First-principles data

clean Si(001)-2×1, reaction GeH3SiH3(g) → GeH3* + SiH3* (dissociative adsorption; the two halves go to opposite ends of two neighbouring dimers) at whichever two nearby dimer atoms give the lowest path (bare Si and bare Si), 2.36 nm² cell
functional: transition-state theory on HSE06-D3(BJ)//r²SCAN+rVV10
remark: r2SCAN+rVV10 missed its lab check on barriers; other bonds change too
common logarithm of the rate constant in s⁻¹ for the adsorbed reactant to cross the barrier at 800 °C: 10.2
common logarithm of the rate constant in s⁻¹ for the adsorbed reactant to cross the barrier at 1000 °C: 10.6